RPBE//r2SCAN+rVV10 gives the removal of one surface atom as GeF(g) on F-covered Ge(100) at 3.1 F atoms/nm², starting from the clean p(2×2) buckled-dimer surface (1.28 nm^2 surface supercell) (remark: not checked against measurements; an upper bound) a minimum removal energy over the sites sampled, any ligands coming from the surface of 3.30 eV.
HSE06 predicts that P on Si's site next to a vacancy of O in HfSiO4 in I41/amd (charge 0, spin 1/2, about Cs symmetry) (remark: this charge is never the stable one) has a total net spin on hafnium atoms of 0.58 electrons, a total net spin on oxygen atoms of 0.27 electrons, a total net spin on phosphorus atoms of 0.14 electrons and a total net spin on silicon atoms of 0.02 electrons.
HSE06 ΔSCF on r2SCAN+rVV10 geometries gives an Al atom (bonded to 2 C and Cl, and to O of the surface) of intact adsorbed AlMe2Cl on a-Si₂N₂O carrying 1.7 NH₂, 3.4 OH and 3.4 NH groups per square nanometre (adsorbate coverage of 0.85 per nm²) (remark: its lab check passed, but had no case like this; one small patch, and a learned potential made the glass; the surface is metastable, as it has a lower form; its calibration, in a metal, may not carry over) an Al 2p3/2 binding energy (referenced to the vacuum level of the adsorbate-free surface, calibrated to one measured line) of 78.40 eV.
HSE06 (relaxed in HSE06) gives the F_O defect in amorphous Ga₂O₃ (at an O site with original Ga–O bond lengths of 1.86, 1.86 and 1.91 Å) (remark: a learned potential made the glass; not checked against measurements; one site in one model) a Fermi level, counted upwards from the conduction band minimum, at which the ion takes two electrons and parts into a neutral O vacancy and a distant ion (charge +1) of -0.33 eV.
G0W0@r2SCAN + r2SCAN relaxation energies predicts that Dy-site Nb (Nb_Dy) in cubic dysprosium oxide (lattice site of multiplicity 8 and Wyckoff letter a, bonded to 6 O, bond lengths averaging 2.28 Å) (remark: less sure for a partly filled d or f shell; the host's gap may be too narrow; not converged with the cell's size; not checked against measurements) has a (+/2+) defect level above the top of the valence band of 3.70 eV.
HSE06 ΔSCF on r2SCAN geometries gives a pair made of a H interstitial defect and Cu-site Zn (Hᵢ–Zn_Cu) in cuprite (cuprous oxide) (charge 0, atom: Zn with 1 H at 1.62 Å and 2 O at 1.91 to 1.95 Å, part of the defect) (remark: such values missed their lab check, which had only other elements) a Zn 2p core-level binding energy shift relative to substitutional Zn on the Cu site in charge state +1 of -1.37 eV.
ωB97X-D3(BJ) predicts that the transition state for conversion of MoO₂(CH₃O)Br and CH₃OH into MoO₂(CH₃O)₂ and HBr by homogeneous vapor-phase protonolysis (reaction path with spin multiplicity 1) has a length of the developing hydrogen–bromine bond of 1.60 angstrom and a Mayer bond order of the forming H-Br bond of 0.64.
LAK on r2SCAN geometries gives an H atom (of a hydroxyl; nearest O at 1.001 and 1.61 Å; its O has Ga at 1.89 Å (which has 5 O), Ga at 1.89 Å (4 O)) at interstitial H (charge -1; as a hydroxyl; nearest metals Ga at 2.4 Å, Ga at 2.5 Å, Ga at 2.5 Å, Ga at 2.6 Å and Zn at 2.6 Å) in amorphous Ga-Zn oxide (Ga:Zn = 5:1) (remark: such values missed their lab check, which had only other elements; a learned potential made the glass; metals trap two of the electrons; includes a lasting rearrangement of the glass) a ²H quadrupole coupling C_Q (eQV_zz/h) of 0.181 MHz and an asymmetry parameter η of the electric field gradient tensor of 0.17.
transition-state theory on rev-vdW-DF2//r2SCAN+rVV10 gives the etch step (*N)2SiF2 + HCl(g) + NH3(g) → (*N)SiClF2 + *NH + NH3(g) (HCl breaking the Si-N back bond, with NH3 as the proton's relay; once the site has reacted with 1 HF; the site also has a dative bond to *NH2) on (0001) face of beta-Si₃N₄ carrying 6.0 NH₂ and 6.0 NH groups per square nanometer (supercell cross-section 1.50 nm²) (remark: r2SCAN+rVV10 missed its lab check on barriers; a higher saddle may lie on the way; other bonds change too; the saddle covers only a later part of the step) a base-10 logarithm of the first-order rate constant in s⁻¹ for reaction of the adsorbed reactant at 25 °C of -34.9, a base-10 logarithm of the first-order rate constant in s⁻¹ for reaction of the adsorbed reactant at 250 °C of -15.2 and a base-10 logarithm of the first-order rate constant in s⁻¹ for reaction of the adsorbed reactant at 600 °C of -4.7.
r2SCAN+rVV10//rev-vdW-DF2 gives Ru(Me-amd)2(CO)2 adsorbed on Al/Ru-terminated RuAl(110) (Me-amd: N,N'-dimethylacetamidinate) (remark: the same calculation in rev-vdW-DF2 missed its lab check on binding energies; some starts fell apart, so it may be short-lived; the slab's lower magnetic state isn't used) a harmonic Gibbs free energy of adsorption at 10 Pa and 200 °C of -2.81 eV, a harmonic Gibbs free energy of adsorption at 10 Pa and 300 °C of -2.37 eV and a harmonic Gibbs free energy of adsorption at 10 Pa and 400 °C of -1.93 eV.
transition-state theory on r2SCAN+rVV10 with PBEsol's prefactor predicts that isolated Zr(ads) at step B (triangular microfacet) of Pt(111) (remark: this method missed its lab check on barriers; the adatom is metastable, as it's lower once it enters or rearranges the surface; the slab's magnetism may be an artefact) has a single-path rate of terrace migration by hopping at 25 °C of 3.8e+09 s⁻¹, a single-path rate of terrace migration by hopping at 100 °C of 1.4e+10 s⁻¹ and a single-path rate of terrace migration by hopping at 250 °C of 6.5e+10 s⁻¹.
CCSD(T)//ωB97X-D3(BJ) gives the gas-phase dissociative ionization e⁻ + InCl2(NEtMe) → InCl2 + NEtMe⁺ (rearranged) + 2 e⁻ (remark: not checked against measurements) a thermochemical threshold at 0 K of 7.71 eV.